Simulation summary

Task: estimate the r2SCAN result for a Zn atom (neighbours O at 1.95 and 2.00 Å; H at 1.64 Å; nearest metal Ga at 3.08 Å; 1.64 Å from the defect) at an O vacancy holding one H (charge 0; as H on metal; the missing O was bonded to 4 Zn; nearest metals Zn at 1.9 Å, Zn at 2.0 Å, Zn at 2.1 Å, Zn at 2.4 Å and Zn at 3.6 Å) in amorphous Ga-Zn oxide (Ga:Zn = 1:5) (remark: not checked against measurements; a learned potential made the glass; the isotropic part lacks core polarization; this form is never the stable one in HSE06).
Answer: isotropic HFCC of ⁶⁷Zn -13.3 MHz, smallest-magnitude ⁶⁷Zn A-tensor principal component -9.8 MHz, intermediate-magnitude principal component of the zinc-67 hyperfine interaction -14.2 MHz and largest-magnitude principal component of the zinc-67 hyperfine interaction -15.9 MHz

Task: estimate the LAK on r²SCAN geometries result for a Zn atom (neighbours O at 2.04, 2.06, 2.09, 2.16 and 2.19 Å; nearest metal Ga at 2.93 Å; 5.68 Å from the defect) at an O vacancy holding one H (charge 0; as H on metal; the missing O was bonded to 2 Ga and 1 Zn; nearest metals Ga at 1.8 Å, Ga at 2.0 Å, Zn at 2.4 Å, Ga at 3.6 Å and Ga at 3.6 Å) in amorphous Ga-Zn oxide (Ga:Zn = 2:1) (remark: not checked against measurements; a learned potential made the glass; it may ionize in a larger cell; the isotropic part lacks core polarization; this form is never the stable one in HSE06).
Answer: isotropic HFCC of ⁶⁷Zn 35.9 MHz, smallest-magnitude ⁶⁷Zn A-tensor principal component 34.8 MHz, intermediate-magnitude principal component of the zinc-67 hyperfine interaction 35.3 MHz and largest-magnitude principal component of the zinc-67 hyperfine interaction 37.6 MHz

Task: estimate the HSE06 on r²SCAN geometries result for a Zn atom (neighbours O at 1.90, 1.99 and 2.12 Å; H at 1.76 Å; nearest metal Ga at 2.86 Å; 1.76 Å from the defect) at an O vacancy holding one H (charge 0; as H on metal; the missing O was bonded to 1 Ga and 2 Zn; nearest metals Ga at 1.9 Å, Zn at 1.9 Å, Zn at 2.2 Å, Zn at 3.4 Å and Ga at 3.8 Å) in amorphous InGaZnO4 (remark: not checked against measurements; a learned potential made the glass; it may ionize in a larger cell; the isotropic part lacks core polarization; this form is never the stable one in HSE06).
Answer: isotropic HFCC of ⁶⁷Zn 36.9 MHz, smallest-magnitude ⁶⁷Zn A-tensor principal component 34.3 MHz, intermediate-magnitude principal component of the zinc-67 hyperfine interaction 35.5 MHz and largest-magnitude principal component of the zinc-67 hyperfine interaction 41.0 MHz